When the (1 1 0) surface plane of orthorhombic RhGdSi (space group No. 62) (3.7 Å thick) is calculated with PBEsol, the magnetization M is 2.36 μB per atom. When the (0 1 0) surface plane of orthorhombic Ga₂CuPd₃ (space group No. 72) (19.7 Å thick) is calculated with PBEsol (remark: doubtful), the density of states within about 0.2 eV of the Fermi energy is 0.316 states/eV per atom. We ran N12 on rhombohedral In₄Ca₃O₉ (space group No. 155) and found that its heat of formation is -1.99 eV per atom. We ran HSE06 on the (001) surface of Ba8AuIn2 (space group C2/m) (7.6 Å film) and found that its calculated band-gap energy is 0.00 eV. We ran PBEsol on a V_La[0] center (14-fold site) in orthorhombic PdLa₃ (space group No. 63) (Pd-rich limit, 24-atom supercell) and found that its energy of formation is 1.34 eV. We ran rVV10 on monoclinic SnVHfS₆ (space group No. 8) and found that its heat of formation is -0.99 eV per atom. When the (1 1 0) surface plane of cubic YB₆ (space group No. 221) (8.6 Å thick) is calculated with r2SCAN, the surface energy is 2.87 J m⁻². When a Te_In center in tetragonal BiIn (space group No. 129) (1 in every 16 substituted) is calculated with HSE06, the density of states within about 0.4 eV of the Fermi energy is 0.283 states/eV per atom. When a sheet of Cu2VS4 is calculated with BEEF-vdW, the workfunction is 6.19 eV. We ran HSE06 on a Re_Zn center in Ga₂ZnO₄ spinel (1 in every 4 substituted) (remark: doubtful: it includes the strain energy of another functional's geometry) and found that its substitutional energy is 7.32 eV. We ran rVV10 on triclinic ordered PtTeSe₁.₅S₂.₅ (space group No. 1) and found that its bulk elastic modulus is 38 GPa. We ran HISS on the (001) surface of TaRh2 (space group Cmcm) (3.9 Å film) and found that its calculated band-gap energy is 0.00 eV. When the (1 0 0) surface plane of monoclinic CrMo₄V₈ (space group No. 12) (8.5 Å thick) is calculated with SevenNet-l3i5 (machine-learned potential), the surface energy is 3.27 J m⁻². When a Cl_Se center (site 4 of 5) in orthorhombic ordered Cd₀.₂Hg₀.₆Zn₀.₂Se (space group No. 44) (1 in every 15 substituted) is calculated with r2SCAN, the lattice parameter a is 4.293 angstrom, the lattice parameter b is 4.282 angstrom, the c-axis length is 30.89 angstrom, the mean distance between the dopant and its 4 nearest neighbours is 2.914 angstrom and the ΔV/V (per-atom volumes) is 1.690 %. When tetragonal AlPt₆Zr (space group No. 123) is calculated with HSE06, the density of states within about 0.4 eV of the Fermi energy is 0.332 states/eV per atom. When the (10-10) surface of Mg4Au3In (space group R-3m) (4.1 Å film) is calculated with PBEsol, the workfunction is 3.60 eV. We ran r2SCAN on a V_Ba[0] center (site 1 of 2) in trigonal NbSc₂Ba₃O₉ (space group No. 164) (supercell size: 30 atoms) and found that its density of states within about 0.4 eV of the Fermi energy is 0.696 states/eV per atom. When a V_Y[0] center in tetragonal Cu₃ScY₂ (space group No. 123) (24-atom host supercell, chemical potentials taken from the elemental phases) is calculated with r2SCAN+rVV10 (remark: doubtful), the energy of formation is 2.26 eV. We ran r2SCAN on an Al_Zn center (6-fold site) in rhombohedral Zn₇Ta₆ (space group No. 166) (3.57% Al substitution) and found that its density of states within about 0.4 eV of the Fermi energy is 0.474 states/eV per atom. We ran r2SCAN on the (1 0 0) surface plane of orthorhombic Nb₂ScB₄ (space group No. 71) (7.8 Å thick) and found that its surface energy is 3.40 J m⁻². We ran SCAN+rVV10 on tetragonal PdPt₉Ti₂ (space group No. 123) and found that its density of states within about 0.4 eV of the Fermi energy is 0.722 states/eV per atom. We ran PBEsol on a V_H[0] center (site 2 of 2) in trigonal CaH₂CdO₂Cl₂ (space group No. 156) (supercell size: 32 atoms) and found that its total spin magnetic moment of the cell is 1 μ_B and its maximum atom-resolved spin moment is 0.800 μ_B. When a two-dimensional structure of rhombohedral MoWTa₂O₁₁ (space group No. 160) (thickness 1 layer) is calculated with HISS, the calculated band-gap energy is 5.04 eV. We ran r2SCAN on the (1 0 1) surface plane of tetragonal CoCaF₄ (space group No. 88) (9.4 Å thick) and found that its ionisation energy is 4.47 eV. We ran r2SCAN on the (0 1 0) surface plane of monoclinic AlScY₂O₆ (space group No. 14) (11.1 Å thick) and found that its calculated band-gap energy is 4.10 eV. When the (1 0 0) surface plane of tetragonal Y₂Sb (space group No. 139) (8.7 Å thick) is calculated with HSE06 (remark: doubtful: it includes the strain energy of another functional's geometry), the surface energy is 0.94 J m⁻². When an Au_Ag[0] center in hexagonal Ag₃Au₂La₃ (space group No. 189) (supercell size: 24 atoms) is calculated with r2SCAN, the density of states within about 0.4 eV of the Fermi energy is 0.718 states/eV per atom. We ran r2SCAN on the (11-20) surface plane of trigonal MnAgSe₂ (space group No. 164) (3.8 Å thick) and found that its electron spin polarization in an energy window around EF is 93.13 % and its maximum atom-resolved spin moment is 4.041 μ_B. When a S_B center (site 3 of 3) in omega-WB₂ (1 in every 32 substituted) is calculated with PET-MAD-S 1.6 (machine-learned potential), the substitutional energy is 2.95 eV. We ran PBEsol0 on tetragonal ordered AlAs₀.₈P₀.₂ (space group No. 82) and found that its calculated band-gap energy is 2.76 eV. We ran HSE06 on a Co_Ge center in A15 Cr₃Ge (1 in every 8 substituted) (remark: doubtful: it includes the strain energy of another functional's geometry) and found that its substitutional energy is 2.14 eV. We ran HSE06 on a (11-20) film of SrAgCu (about 11 Å thick) and found that its calculated band-gap energy is 0.00 eV.